{"formula": "isolated Zn atom on 2×1-reconstructed Si(100) with each dimer atom capped by one H", "xc": "transition-state theory on rev-vdW-DF2 with r²SCAN+rVV10's prefactor", "remark": "the same calculation in r2SCAN+rVV10 missed its lab check on barriers; the prefactor is assumed, and may be tenfold off; only a scale, as the barrier is under 3 kT", "single-path hopping rate in the second most favorable direction at 25 °C [s⁻¹]": 5.8e+11, "single-path hopping rate in the second most favorable direction at 100 °C [s⁻¹]": 1e+12, "single-path hopping rate in the second most favorable direction at 250 °C [s⁻¹]": 1.9e+12, "single-path hopping rate in the second most favorable direction at 400 °C [s⁻¹]": 2.8e+12}
{"formula": "4H-carborundum", "case": "Cl–Ga defect pair (Cl_C–Ga_Si), 4H polytype, charge +1, spin 1/2, on the hexagonal site of C and the hexagonal site of Si, about Cs symmetry, nucleus: Cl with 3 Si at 2.22 to 2.47 Å and 1 Ga at 2.36 Å, part of the defect, 2.47 Å from the atom with the most spin", "xc": "r²SCAN on HSE06 geometries", "net spin within the atom's Voronoi cell [electrons]": 0.020}
{"formula": "tantalum heminitride", "sg": "P-31m, #162", "case": "Fe diffusion via vacancies, occupying the Ta lattice site, associated with a missing Ta atom", "xc": "r²SCAN", "remark": "this method missed its lab check", "activation energy of diffusion at a fixed vacancy concentration [eV]": 2.97}
{"formula": "gas-phase dissociation Pd(OH)(Me-amd) → Pd(Me-amd) + OH", "case": "Me-amd: N,N'-dimethylacetamidinato", "xc": "r²SCAN-D4//ωB97X-D3(BJ)", "remark": "not checked against measurements", "bond cleavage energy at 0 K [eV]": 3.18}
{"formula": "clean anatase-TiO2(101)", "case": "reaction AlMe3 → AlMe2* + Me* (dissociative adsorption), slab area 1.16 nm² per cell", "xc": "r²SCAN+rVV10", "d(Al–O) of the new bond in the product [Å]": 1.83, "d(C–Ti) of the new bond in the product [Å]": 2.08}
{"formula": "dissociation of adsorbed Ir(cod)(Cp) into adsorbed Ir(cyclo[CCHCHCHCH])(cod) and adsorbed H on Ir(211)", "case": "cod: 1,5-cyclooctadiene", "xc": "optB88-vdW//rev-vdW-DF2", "remark": "this method puts whole depositions too far uphill; an adsorbate's ring lies on the surface, and has nearly left its metal", "ΔEr (each adsorbed species calculated separately) [eV]": -1.29}
{"formula": "interstitially incorporated Hf in amorphous Ru72B28", "case": "largest-void insertion with ionic relaxation, mean of the per-site values", "xc": "RPBE on r²SCAN geometries", "remark": "the same calculation in r2SCAN missed its lab check; a learned potential made the glass; single hops understate the barrier to diffusion", "minimum single-hop barrier [eV]": 1.85}
{"formula": "Si diffusing along the (10-12)[1-210] STGB of hcp Ru", "xc": "RPBE", "remark": "the same calculation in r2SCAN missed its lab check", "energy penalty for substitutional occupancy by Si relative to its most stable state there [eV]": 0.00, "excess energy of the Si_Ru–V_Ru defect complex over the most favorable Si state there [eV]": 1.15, "energy of the Si interstitial/interstitialcy relative to the lowest-energy Si configuration there [eV]": 2.61}